formula & space group & functional & result \\
\hline
Ti$_4$Cd$_3$ & I4/mmm & PBEsol & density 7.06 g/cm³; energy above competing phases 44 meV/atom; states at Fermi level 0.87 per eV per atom \\
SrLaZnRuO$_6$ & Pc & r2SCAN & density 6.56 g/cm³; energy above competing phases -12 meV/atom; cohesive energy 5.44 eV/atom \\
Mg2NbN3 & C2/m & r2SCAN & density 4.88 g/cm³; energy above competing phases 17 meV/atom; cohesive energy 5.26 eV/atom \\
CuHg$_2$AlS$_4$ & I-4 & r2SCAN+rVV10 & density 5.99 g/cm³; energy above competing phases 19 meV/atom; cohesive energy 3.28 eV/atom \\